Computed values

PET-MAD-S 1.6 (machine-learned potential) gives PbGeSi6 (P3m1, #156) an isotropic shear modulus μ (Hill approximation) of 41.65 GPa, an E_VRH of 104.6 GPa, an elastic constant C11 of 128.8 GPa, an elastic constant C12 of 45.51 GPa, an elastic constant C13 of 34.50 GPa and an elastic constant C33 of 158.0 GPa.

vdW-DF gives CoNi3Si8 (Cmmm, #65) an average DOS within approximately ±0.4 eV of the Fermi level of 0.214 states/eV per atom.